Simulation summary

Q: What does a learned potential give for amorphous La0.56Si0.35Ti0.09O1.72?
A: The ρ_mass is 4.915 g/cm3, the atomic density is 67.399 atoms/nm³ and the mean coordination number (CN) of cations is 6.000.

Task: estimate the r2SCAN+rVV10 result for amorphous S0.54Ge0.46 (remark: a learned potential made the glass).
Answer: dens. 3.47 g/cm3